Calculations on Al(100) slab, initially bare, with Cl surface coverage of 9.4 atoms per square nanometre (surface unit cell of 1.27 nm²) with r²SCAN+rVV10 (remark: a rebuilt layer, which a real surface needn't reach) yield a mean bonded Cl-Al interatomic distance, added Cl attached to 1 Al of 2.088 Å.